First-principles data

According to r2SCAN, SnCaSe2(110) (P4/mmm) has a surface energy per unit area of 0.3 J/m2.

According to r2SCAN, Sn2Ni2ZrSc(01-18) (R3m) (without spin polarization) has a surface energy per unit area of 1.7 J/m2.

According to r2SCAN, Fe2YB2(104) (I4/mmm) has a surface energy per unit area of 2.2 J/m2.

According to r2SCAN, antiperovskite Ca3SbN(211) has a surface energy per unit area of 1.1 J/m2.

According to r2SCAN, the (110) surface of Hf4ZrC4 (P-1) has a surface energy per unit area of 2.6 J/m2.

According to r2SCAN, Bi4Pb7Se13(001) (C2/m) has a surface energy per unit area of 0.2 J/m2.

At the r2SCAN level, Pt2MnSc(110) (Pmmm) shows a surface energy per unit area of 1.4 J/m2.

According to r2SCAN, Fe2Tc3Si3(21-30) (P63/mcm) has a surface energy per unit area of 2.5 J/m2.

At the r2SCAN level, the (0001) surface of Ba2Ca4Co6I3 (P-6m2) shows a surface energy per unit area of 0.3 J/m2.

According to r2SCAN, dipotassium tungstate(001) (I4/mmm) has a surface energy per unit area of 0.2 J/m2.

At the PBEsol level, ZrSi2-type hafnium disilicide(131) shows a surface energy per unit area of 1.8 J/m2.

At the r2SCAN+rVV10 level, the (311) surface of Sc2GeSe4 (Fd-3m) shows a surface energy per unit area of 0.6 J/m2.

At the r2SCAN level, the (010) surface of monoclinic FeNbO4 (P2/c) shows a surface energy per unit area of 0.8 J/m2.

According to r2SCAN, Ag2P3O9(20-21) (P63/mcm) has a surface energy per unit area of 0.4 J/m2.

According to r2SCAN, TiHf5Sr24O36(11-20) (P-3) has a surface energy per unit area of 0.9 J/m2.

At the r2SCAN level, Heusler InTiCu2(110) (Fm-3m) shows a surface energy per unit area of 1.5 J/m2.

At the r2SCAN level, the (001) surface of Sr4Hf3SnO12 (P-1) shows a surface energy per unit area of 1.3 J/m2.

At the r2SCAN level, the (310) surface of Hf3CN2 (Immm) shows a surface energy per unit area of 3.1 J/m2.

According to r2SCAN+rVV10, the (11-21) surface of Gd3Mg3In2Pb (P-62m) has a surface energy per unit area of 1.0 J/m2.

According to r2SCAN, Al2BaSi2(105) (I4/mmm) has a surface energy per unit area of 0.7 J/m2.

According to r2SCAN, the (02-21) surface of W6Fe7 (R-3m) has a surface energy per unit area of 3.1 J/m2.

At the r2SCAN+rVV10 level, the (102) surface of CdInBr3 (Pnma) shows a surface energy per unit area of 0.2 J/m2.

At the r2SCAN+rVV10 level, SnPdSe2(11-1) (C2/m) (remark: perhaps lowered by a distortion) shows a surface energy per unit area of 0.2 J/m2.

At the PBEsol level, Cr5W3(113) (Amm2) (without spin polarization) shows a surface energy per unit area of 3.6 J/m2.